Calculated properties

| crystal | system | method | remark | harmonic wavenumber (intensity-weighted mean) [cm-1] |
|---|---|---|---|---|
| a-SiO2 terminated by OH at an areal density of 4.1 nm⁻² | band of the Si-O stretch of OH bonded to Si (mixed with the motion of the slab's own bonds; the 2nd highest in wavenumber of 3 such; 2 modes per cell) at the reacting site after the step O-H* + HfCl4 → O-HfCl3* + HCl, cell area 1.5 nm² | rev-vdW-DF2 | such values missed their lab check in r2SCAN+rVV10; one small patch, and a learned potential made the glass; the product may have lower forms | 944 |